Calculated properties

According to HSE06, LiPd2Cu9 [No. 164] has a ΔEf of -0.13 eV per atom.
According to PET-MAD-S 1.6 (machine-learned potential), In2AlGaTe4 [No. 8] has a volume per atom of 32.6 Å³/atom.
At the r2SCAN level, Ag2Al2Se3S [No. 5] shows a volume per atom of 23.6 Å³/atom.
According to PET-OMAD-S (machine-learned potential), Mg3Y2Sc [No. 123] has a volume per atom of 25.2 Å³/atom.